Simulation summary

Q: What does r²SCAN give for Ca4CdSn2 [R-3m] (at 2 GPa)?
A: The a-axis lattice constant is 5.294 angstrom, the lattice constant c is 25.84 angstrom, the density ρ is 4.052 g cm⁻³, the mean nearest-neighbor separation is 3.210 angstrom, the distance from tin to the closest atom in its first coordination shell is 3.186 angstrom and the longest Sn bond length in the first coordination shell is 3.290 angstrom.

Task: estimate the HSE06 result for potassium hexachlorocadmate (K4CdCl6) [R-3c, no. 167] (under biaxial strain of +3% in the (0001) plane).
Answer: a-axis lattice constant 12.61 angstrom, lattice constant c 14.80 angstrom, density ρ 2.354 g cm⁻³, mean nearest-neighbor separation 2.872 angstrom, distance from cadmium to the closest atom in its first coordination shell 2.667 angstrom and longest Cd bond length in the first coordination shell 2.667 angstrom
In experiments on unstrained K4CdCl6 (K4CdCl6 type, R-3c), a = 12.105, c = 14.909 Å. In experiments on unstrained K4CdCl6 (R-3c), the density is 2.655 g/cm³ (single crystal, 293 K, flotation).

Q: What does HSE06+D3 give for GaSF [P3m1, no. 156] (at a pressure of 2 GPa)?
A: The a-axis lattice constant is 3.613 angstrom, the lattice constant c is 4.899 angstrom, the density ρ is 3.621 g cm⁻³, the mean nearest-neighbor separation is 1.931 angstrom and the volume change is -5.495 %.

Q: What does r²SCAN give for NiAlMo8Ti2 [P-1, no. 2] (at a pressure of 3 GPa)?
A: The a-axis lattice constant is 5.029 angstrom, the length of lattice vector b is 6.344 angstrom, the lattice constant c is 6.812 angstrom, the density ρ is 8.739 g cm⁻³, the mean nearest-neighbor separation is 2.615 angstrom and the distance from aluminum to the closest atom in its first coordination shell is 2.709 angstrom.